Crystal  Case  Functional  Remark  Result
dried non-crystalline SiO2 featuring exposed, strained Si sites and free OH groups at an areal density of 1.4 nm⁻²  reaction [C4H9S]* + Hf(NMe2)4 → NMe2* + [C4H9S]Hf(NMe2)3 (Hf(NMe2)4 = tetrakis(dimethylamido)hafnium) at a full inhibitor layer of butanethiol (bound by BuSH → C4H9S* + H*; 0.7 per nm²), surface cell area 1.45 nm²  r2SCAN+rVV10  not checked against measurements; one patch of a glass that a learned potential made; the slab has a lower form  E(adsorbed products) − E(separated reactants) -1.10 eV
RuHF4(ads) → RuF4(ads) + H(ads) on the Ru(0001) surface  -  RPBE//rev-vdW-DF2  this method puts whole depositions too far uphill  reaction energy with each species adsorbed separately -0.23 eV